Simulation summary

HSE06 run on BaSr3Cd2Sb4 (Cm) finished: mean atomic volume = 35.4 Å³ per atom
r²SCAN+D3(BJ)-ATM run on rhombohedral MgCa2N6C6O6 (R-3, rhombohedral) finished: mean atomic volume = 9.9 Å³ per atom
HSE06 run on TaCo (Pm-3m) (remark: not the ground state) finished: mean atomic volume = 14.7 Å³ per atom
r²SCAN+rVV10 run on orthorhombic PdRhYLa (Amm2, orthorhombic) finished: mean atomic volume = 22.7 Å³ per atom
r²SCAN+SOC run on monoclinic ordered PtGeTe0.5S0.5 (P2_1, monoclinic), at a pressure of 20 GPa finished: mean atomic volume = 17.0 Å³ per atom
r²SCAN run on tetragonal BeCN2 (I-42d, tetragonal), at a pressure of 12 GPa finished: mean atomic volume = 8.4 Å³ per atom
rev-vdW-DF2 run on trigonal ordered Ga0.25Al0.75As (P3m1, trigonal) finished: mean atomic volume = 23.3 Å³ per atom
r²SCAN+rVV10 run on tetragonal Zn6CuMn (P4/mmm, tetragonal) finished: mean atomic volume = 13.3 Å³ per atom
LAK run on trigonal B3N2As (P3m1, trigonal), at a pressure of 2 GPa finished: mean atomic volume = 8.4 Å³ per atom
vdW-DF2 run on trigonal SnZrHf2Se8 (P3m1, trigonal) finished: mean atomic volume = 28.7 Å³ per atom
HSE06 run on monoclinic Ga2SbSe (C2/m, monoclinic) finished: mean atomic volume = 22.0 Å³ per atom
r²SCAN+SOC run on Ba2Cu2In (Immm) finished: mean atomic volume = 28.2 Å³ per atom
r²SCAN run on monoclinic Zn3PbTeS3 (Pm, monoclinic) finished: mean atomic volume = 24.3 Å³ per atom
PET-OMat-S (machine-learned potential) run on trigonal VHf3C2Si2 (P3m1, trigonal) finished: mean atomic volume = 14.5 Å³ per atom
r²SCAN run on monoclinic Sc2C3N6 (C2/m, monoclinic) finished: mean atomic volume = 10.9 Å³ per atom
r²SCAN+SOC run on orthorhombic Pd4NbMo (Pmmm, orthorhombic) finished: mean atomic volume = 15.2 Å³ per atom